Calculated properties

Task: estimate the r2SCAN result for BaSr2Al2Ge2 (Immm).
Answer: magnetization M 0.00 μB per atom

Q: What does r2SCAN+rVV10, from the Fermi surface give for Sn2Se3 (P-3m1)?
A: The mean plasma energy ħω_p is 2.85 eV.

Task: estimate the HSE06 result for InWO4 (C2/m).
Answer: calculated electronic band gap 1.85 eV

Task: estimate the vdW-DF-cx result for tetragonal Al$_2$GaZn (P4/mmm).
Answer: density ρ 4.85 g/cc, decomposition energy ΔE$_d$ (compound minus competing phases) 39 meV atom⁻¹ and DOS at E$_F$ 0.36 per eV per atom

Task: estimate the r2SCAN+rVV10 result for cubic Cu$_4$MgLi$_7$Ge$_3$Si (P$\bar{4}$3m).
Answer: formation energy per atom -0.30 eV atom⁻¹

Task: estimate the r2SCAN+rVV10 result for orthorhombic FeBeF$_4$ (Cmcm) (remark: the magnetic order is undecided).
Answer: magnetization M 0.67 μB per atom

Task: estimate the r2SCAN, quasi-harmonic to first order result for Mn7Ni4Al5 (P-43m).
Answer: mean linear thermal expansion coefficient at room temperature from r2SCAN 15.0 10⁻⁶/K, mean α$_L$ (r²SCAN, 300–1000 K) 15.8 10⁻⁶/K, Grüneisen γ (300 K, r²SCAN) 1.77 and thermal pressure coefficient αK_T at room temperature calculated with r²SCAN 5.23 MPa/K

Task: estimate the HSE06 result for trigonal SnTi$_2$O$_6$ (P$\bar{3}$1m).
Answer: calculated electronic band gap 3.47 eV

Q: What does r2SCAN+U, with HSE06's ε∞ give for monoclinic TiCuGd$_2$O$_6$ (P2$_1$/c)?
A: The max. Gamma-point phonon frequency (incl. LO/TO splitting) is 747 1/cm and the maximum refractive index n over all polarization directions is 2.25.

Task: estimate the r2SCAN+rVV10 result for orthorhombic Na$_2$S$_5$ (Pnma).
Answer: density ρ 2.18 g/cc, decomposition energy ΔE$_d$ (compound minus competing phases) -2 meV atom⁻¹ and cohesive energy (E$_{coh}$) 3.14 eV atom⁻¹
In experiments on it, the density is 2.08 g/cm³.

Q: What does r2SCAN give for ScMoC2 (P63/mmc)?
A: The density ρ is 6.18 g/cc, the decomposition energy ΔE$_d$ (compound minus competing phases) is 6 meV atom⁻¹, the cohesive energy (E$_{coh}$) is 6.68 eV atom⁻¹ and the DOS at E$_F$ is 0.69 per eV per atom.

Q: What does r2SCAN+rVV10 give for orthorhombic BiCs$_3$Te$_3$ (Pnma)?
A: The magnetization M is 0.00 μB per atom.

Task: estimate the HSE06 result for monoclinic TaTiZn$_2$SrN$_5$ (Cc) (remark: without LO-TO splitting).
Answer: highest Γ-point phonon frequency 884 1/cm

Q: What does r2SCAN give for TlBa2Sr2V3O12 (I41/acd)?
A: The magnetization M is 0.00 μB per atom.

Task: estimate the Boltzmann equation in r2SCAN result for SrLaCuS3 (Pnma).
Answer: ratio of coherence conductivity κ$_c$ to total lattice thermal conductivity κ$_L$ at room temperature (BTE with the r2SCAN functional) 9.88 %, κ$_L$,max/κ$_L$,min at room temperature (r2SCAN, BTE) 1.39, minimum principal component of κ$_{ph}$(300 K) from the BTE at the r²SCAN level 2.01 W m-1 K-1, average phonon linewidth-to-frequency ratio at room temperature from the Boltzmann transport equation with r2SCAN 2.81 % and lattice thermal conductivity (κ$_{xx}$ + κ$_{yy}$ + κ$_{zz}$)/3 at room temperature in r2SCAN 2.32 W m-1 K-1

Task: estimate the r2SCAN result for orthorhombic ordered Sn$_{0.75}$Ge$_{0.25}$O$_2$ (Immm).
Answer: r2SCAN phonon thermal conductivity in the a direction at room temperature from Boltzmann transport theory 34.53 W m-1 K-1, κ$_{lat}$,b (300 K, BTE, r2SCAN) 22.16 W m-1 K-1, c-axis phonon thermal conductivity κ$_{ph}$ at room temperature (Boltzmann transport equation, r²SCAN meta-GGA) 22.88 W m-1 K-1, thermal-conductivity-weighted median phonon mean free path at room temperature from r2SCAN BTE calculations 65.2 nm, directionally averaged lattice thermal conductivity κ$_l$ at room temperature for a monoisotopic composition (Peierls–Boltzmann equation, r2SCAN) 27.62 W m-1 K-1 and 4-phonon to total scattering rate ratio for heat-carrying modes (phonon BTE, r2SCAN, 300 K) 3.0 %

Task: estimate the an optimally tuned hybrid (PBE-based) result for tetragonal ZnCN$_2$ (I$\bar{4}$m2).
Answer: short-range HFX fraction α$_{SR}$ (tuned) 30.4 % and mean-square spread of the Wannier orbital chosen for optimal tuning 1.16 Å²

Task: estimate the r2SCANh result for orthorhombic Ge$_5$Si (C222$_1$).
Answer: magnetization M 0.00 μB per atom

Q: What does r2SCAN give for GaAl(H2S)BrCl5·H2O (P1)?
A: The mean atomic volume is 23.1 Å3/atom.

Task: estimate the r2SCAN result for FeCo2Si6 (Cmcm).
Answer: density ρ 5.01 g/cc, decomposition energy ΔE$_d$ (compound minus competing phases) 44 meV atom⁻¹, cohesive energy (E$_{coh}$) 5.00 eV atom⁻¹ and DOS at E$_F$ 0.34 per eV per atom

Task: estimate the r2SCAN result for orthorhombic AlLaSr$_2$Ge$_2$O$_9$ (Cmcm).
Answer: density ρ 4.51 g/cc, decomposition energy ΔE$_d$ (compound minus competing phases) 32 meV atom⁻¹ and cohesive energy (E$_{coh}$) 5.82 eV atom⁻¹

Q: What does r2SCAN give for rhombohedral Ni$_3$SiH (R$\bar{3}$c)?
A: The formation energy per atom is -0.30 eV atom⁻¹.

Q: What does Boltzmann equation in r2SCAN+U, with O's mass set to 4 give for tetragonal CuO (P4$_2$/mmc) (temperature: 300, mass of: O, mass: 4.0) (remark: without scattering by spins)?
A: The directionally averaged κ$_L$ at room temperature from the r2SCAN+U phonon BTE with one element's mass altered is 82.94 W m-1 K-1, the phonon thermal conductivity κ$_{ph}$ in the best heat-conducting direction at room temperature with the mass of one atomic species altered (Boltzmann transport, r2SCAN with a Hubbard U correction) is 99.89 W m-1 K-1, the κ$_{lat}$ along the lowest-conductivity axis (T = 300 K, BTE, r²SCAN+U, mass of one atomic species changed) is 49.05 W m-1 K-1, the r²SCAN+U Boltzmann-transport phonon thermal conductivity anisotropy factor (maximum/minimum) at room temperature with one element's atomic mass altered is 2.04, the average κ$_L$ without isotope scattering at room temperature (r2SCAN+U BTE, one element's mass changed) is 91.17 W m-1 K-1 and the κ$_L$ along a at room temperature (r2SCAN+U BTE, one element's mass changed) is 99.89 W m-1 K-1.

Task: estimate the r2SCAN result for the (010) surface of NiPtS2 (Pmna) (no spin) (remark: may be polar).
Answer: surface energy 1.31 J m⁻²